Si(100)-(2×1) with 0.5 ML OH and 0.5 ML H (one of each on every dimer, OH all on one side of the row), band of the N-C stretch of CH2 bonded to C and N (mixed with the N-C stretch of CH3 bonded to N; skeletal bend at Hf bonded to three N and O; one mode per cell) at the reacting site after the step O-H* + Hf(NEtMe)4 → O-Hf(NEtMe)3* + HNEtMe, computational cell 1.2 nm² in area
functional: PBEsol
remark: the product may have lower forms
mean length of the bonds involved in the stretch: 1.468 angstrom

(101) surface of α-cristobalite SiO$_{2}$ with 4.9 Q³ silanols/nm², band of the Hf-O stretch of OH bonded to Hf (the higher in wavenumber of 2 such; one mode per cell) at the reacting site after the step Hf-O-H* + SiCl4 → Hf-O-SiCl3* + HCl (earlier: HfCl4 binds at O-H and loses Cl as HCl, then H2O replaces the grafted group's Cl with OH, releasing HCl (three times)), computational cell 1.6 nm² in area
functional: rev-vdW-DF2
remark: the product may have lower forms
mean length of the bonds involved in the stretch: 1.983 angstrom